A freestanding sheet of antimony trisulfide in #62 (thickness 1 layer) was studied in PBE+D3(BJ), where its average nearest-neighbor distance equals 2.525 Å, its separation of the outermost nuclei along the surface normal equals 5.105 Å, its lattice constant a equals 3.831 Å and its b equals 10.64 Å.